DFT results

- V5B6 (Cmmm), (101) surface: r²SCAN work function 4.66 eV
- SrTe2O7 (P212121): r²SCAN mass density 5.07 g/cm3, energy above the lowest-energy combination of other phases 43 meV atom⁻¹, cohesive energy (E_coh) 4.13 eV atom⁻¹
- Hf2V2Si3 (P21/c): r²SCAN bulk modulus B0 175 GPa
- LaNi2In2 (C2/m): GGA-PBEsol average volume per atom 19.9 Å3/atom